DFT results

With ωB97M-V//ωB97X-D3(BJ), we obtain for gaseous C2F3 (name: trifluorovinyl radical) a weight of C-centered 2p orbitals in the vertical-ionization hole orbital of 62 %, a weight of F-centered 2p orbitals in the vertical-ionization hole orbital of 30 %, a proportion of the orbital vacated on vertical ionisation lying outside the occupied shells of the free atoms of 7 % and an RMS radius of the orbital vacated by vertical ionization of 1.4 angstrom. With ωB97M-V//ωB97X-D3(BJ), we obtain for gaseous Pt(MeCp) (name: (methylcyclopentadienyl)platinum) a weight of C-centered 2p orbitals in the vertical-ionization hole orbital of 69 %, a weight of Pt-centered 5d orbitals in the vertical-ionization hole orbital of 26 % and an RMS radius of the orbital vacated by vertical ionization of 2.0 angstrom. Calculations on gaseous InMe2Ph (name: dimethyl(phenyl)indium) with ωB97M-V//ωB97X-D3(BJ) yield a weight of C-centered 2p orbitals in the vertical-ionization hole orbital of 72 %, a weight of In-centered 5p orbitals in the vertical-ionization hole orbital of 11 %, a weight of C-centered 2s orbitals in the vertical-ionization hole orbital of 7 %, a weight of H-centered 1s orbitals in the vertical-ionization hole orbital of 6 % and an RMS radius of the orbital vacated by vertical ionization of 2.2 angstrom. Calculations on gaseous c-C5H10 (name: cyclopentane) with ωB97M-V//ωB97X-D3(BJ) yield a weight of C-centered 2p orbitals in the vertical-ionization hole orbital of 53 %, a weight of H-centered 1s orbitals in the vertical-ionization hole orbital of 46 % and an RMS radius of the orbital vacated by vertical ionization of 1.9 angstrom. Calculations on gaseous AuMe(N2) (name: (dinitrogen)(methyl)gold) with ωB97M-V//ωB97X-D3(BJ) yield a weight of C-centered 2p orbitals in the vertical-ionization hole orbital of 39 %, a weight of Au-centered 6s orbitals in the vertical-ionization hole orbital of 39 %, a weight of Au-centered 5d orbitals in the vertical-ionization hole orbital of 17 % and an RMS radius of the orbital vacated by vertical ionization of 1.6 angstrom. Calculations on gaseous BMe3(NH3) (name: amminetrimethylboron) with ωB97M-V//ωB97X-D3(BJ) yield a weight of C-centered 2p orbitals in the vertical-ionization hole orbital of 63 %, a weight of B-centered 2p orbitals in the vertical-ionization hole orbital of 16 %, a weight of H-centered 1s orbitals in the vertical-ionization hole orbital of 15 % and an RMS radius of the orbital vacated by vertical ionization of 1.8 angstrom. With ωB97M-V//ωB97X-D3(BJ), we obtain for gaseous ZnEtF (name: ethylfluorozinc) a weight of C-centered 2p orbitals in the vertical-ionization hole orbital of 61 %, a weight of Zn-centered 4s orbitals in the vertical-ionization hole orbital of 15 %, a weight of H-centered 1s orbitals in the vertical-ionization hole orbital of 13 %, a weight of F-centered 2p orbitals in the vertical-ionization hole orbital of 6 %, a proportion of the orbital vacated on vertical ionisation lying outside the occupied shells of the free atoms of 4 % and an RMS radius of the orbital vacated by vertical ionization of 1.7 angstrom. With ωB97M-V//ωB97X-D3(BJ), we obtain for gaseous C(OH) (name: hydroxocarbon) a weight of C-centered 2p orbitals in the vertical-ionization hole orbital of 82 %, a weight of O-centered 2p orbitals in the vertical-ionization hole orbital of 8 %, a weight of H-centered 1s orbitals in the vertical-ionization hole orbital of 5 % and an RMS radius of the orbital vacated by vertical ionization of 1.2 angstrom. With ωB97M-V//ωB97X-D3(BJ), we obtain for gaseous GaCpCl2 (name: dichloro(cyclopentadienyl)gallium) a weight of C-centered 2p orbitals in the vertical-ionization hole orbital of 88 %, a weight of Cl-centered 3p orbitals in the vertical-ionization hole orbital of 7 % and an RMS radius of the orbital vacated by vertical ionization of 1.9 angstrom. Calculations on gaseous phenol with ωB97M-V//ωB97X-D3(BJ) yield a weight of C-centered 2p orbitals in the vertical-ionization hole orbital of 80 %, a weight of O-centered 2p orbitals in the vertical-ionization hole orbital of 18 % and an RMS radius of the orbital vacated by vertical ionization of 1.9 angstrom. Calculations on gaseous GaMe3 (name: trimethylgallium (TMGa)) with ωB97M-V//ωB97X-D3(BJ) yield a weight of C-centered 2p orbitals in the vertical-ionization hole orbital of 75 %, a weight of Ga-centered 4p orbitals in the vertical-ionization hole orbital of 10 %, a weight of H-centered 1s orbitals in the vertical-ionization hole orbital of 7 %, a weight of C-centered 2s orbitals in the vertical-ionization hole orbital of 4 % and an RMS radius of the orbital vacated by vertical ionization of 1.9 angstrom. Calculations on gaseous SnMe3F (name: fluorotrimethyltin) with ωB97M-V//ωB97X-D3(BJ) yield a weight of C-centered 2p orbitals in the vertical-ionization hole orbital of 67 %, a weight of Sn-centered 5p orbitals in the vertical-ionization hole orbital of 14 %, a weight of F-centered 2p orbitals in the vertical-ionization hole orbital of 7 %, a weight of H-centered 1s orbitals in the vertical-ionization hole orbital of 6 % and an RMS radius of the orbital vacated by vertical ionization of 2.0 angstrom. With ωB97M-V//ωB97X-D3(BJ), we obtain for gaseous Si(nPr)F3 (name: trifluoro(propyl)silane) a weight of C-centered 2p orbitals in the vertical-ionization hole orbital of 68 %, a weight of F-centered 2p orbitals in the vertical-ionization hole orbital of 11 %, a weight of H-centered 1s orbitals in the vertical-ionization hole orbital of 10 %, a weight of Si-centered 3s orbitals in the vertical-ionization hole orbital of 4 % and an RMS radius of the orbital vacated by vertical ionization of 1.9 angstrom. With ωB97M-V//ωB97X-D3(BJ), we obtain for gaseous Al(iPr) (name: isopropylaluminium) a weight of C-centered 2p orbitals in the vertical-ionization hole orbital of 33 %, a weight of Al-centered 3s orbitals in the vertical-ionization hole orbital of 27 %, a weight of Al-centered 3p orbitals in the vertical-ionization hole orbital of 26 %, a weight of H-centered 1s orbitals in the vertical-ionization hole orbital of 6 %, a proportion of the orbital vacated on vertical ionisation lying outside the occupied shells of the free atoms of 5 % and an RMS radius of the orbital vacated by vertical ionization of 2.0 angstrom. With ωB97M-V//ωB97X-D3(BJ), we obtain for gaseous ZnH(OSiMe3) (name: hydrido(trimethylsiloxo)zinc) a weight of C-centered 2p orbitals in the vertical-ionization hole orbital of 45 %, a weight of O-centered 2p orbitals in the vertical-ionization hole orbital of 38 %, a weight of H-centered 1s orbitals in the vertical-ionization hole orbital of 4 % and an RMS radius of the orbital vacated by vertical ionization of 1.9 angstrom. Calculations on gaseous c-C6H12 (name: cyclohexane) with ωB97M-V//ωB97X-D3(BJ) yield a weight of C-centered 2p orbitals in the vertical-ionization hole orbital of 73 %, a weight of H-centered 1s orbitals in the vertical-ionization hole orbital of 26 % and an RMS radius of the orbital vacated by vertical ionization of 2.0 angstrom. Calculations on gaseous CH2OH (name: hydroxymethyl radical) with ωB97M-V//ωB97X-D3(BJ) yield a weight of C-centered 2p orbitals in the vertical-ionization hole orbital of 73 %, a weight of O-centered 2p orbitals in the vertical-ionization hole orbital of 22 % and an RMS radius of the orbital vacated by vertical ionization of 1.3 angstrom. Calculations on gaseous Ta(iPr)F4 (name: tetrafluoro(isopropyl)tantalum) with ωB97M-V//ωB97X-D3(BJ) yield a weight of C-centered 2p orbitals in the vertical-ionization hole orbital of 53 %, a weight of Ta-centered 5d orbitals in the vertical-ionization hole orbital of 18 %, a weight of H-centered 1s orbitals in the vertical-ionization hole orbital of 17 %, a weight of F-centered 2p orbitals in the vertical-ionization hole orbital of 4 %, a weight of Ta-centered 6s orbitals in the vertical-ionization hole orbital of 4 % and an RMS radius of the orbital vacated by vertical ionization of 1.8 angstrom. With ωB97M-V//ωB97X-D3(BJ), we obtain for gaseous GeCl3(acac) (name: (acetylacetonato)trichlorogermane) a weight of C-centered 2p orbitals in the vertical-ionization hole orbital of 59 %, a weight of O-centered 2p orbitals in the vertical-ionization hole orbital of 31 %, a weight of Cl-centered 3p orbitals in the vertical-ionization hole orbital of 5 % and an RMS radius of the orbital vacated by vertical ionization of 1.9 angstrom. Calculations on gaseous Ru(C2Me2)(CO)4 (name: (2-butyne)tetracarbonylruthenium) with ωB97M-V//ωB97X-D3(BJ) yield a weight of C-centered 2p orbitals in the vertical-ionization hole orbital of 38 %, a weight of Ru-centered 4d orbitals in the vertical-ionization hole orbital of 38 %, a weight of C-centered 2s orbitals in the vertical-ionization hole orbital of 11 %, a weight of O-centered 2p orbitals in the vertical-ionization hole orbital of 7 % and an RMS radius of the orbital vacated by vertical ionization of 1.9 angstrom. With ωB97M-V//ωB97X-D3(BJ), we obtain for gaseous Ga(allyl) (name: (allyl)gallium) a weight of C-centered 2p orbitals in the vertical-ionization hole orbital of 73 %, a weight of Ga-centered 4p orbitals in the vertical-ionization hole orbital of 16 %, a weight of Ga-centered 4s orbitals in the vertical-ionization hole orbital of 5 % and an RMS radius of the orbital vacated by vertical ionization of 1.9 angstrom. With ωB97M-V//ωB97X-D3(BJ), we obtain for gaseous SnMe3(vinyl) (name: trimethyl(vinyl)tin) a weight of C-centered 2p orbitals in the vertical-ionization hole orbital of 85 %, a weight of Sn-centered 5p orbitals in the vertical-ionization hole orbital of 8 % and an RMS radius of the orbital vacated by vertical ionization of 2.4 angstrom. With ωB97M-V//ωB97X-D3(BJ), we obtain for gaseous PH2Ph (name: phenylphosphine) a weight of C-centered 2p orbitals in the vertical-ionization hole orbital of 90 %, a weight of H-centered 1s orbitals in the vertical-ionization hole orbital of 5 % and an RMS radius of the orbital vacated by vertical ionization of 2.0 angstrom. With ωB97M-V//ωB97X-D3(BJ), we obtain for gaseous AlEt3 (name: triethylaluminium) a weight of C-centered 2p orbitals in the vertical-ionization hole orbital of 72 %, a weight of H-centered 1s orbitals in the vertical-ionization hole orbital of 13 %, a weight of Al-centered 3p orbitals in the vertical-ionization hole orbital of 10 % and an RMS radius of the orbital vacated by vertical ionization of 2.1 angstrom.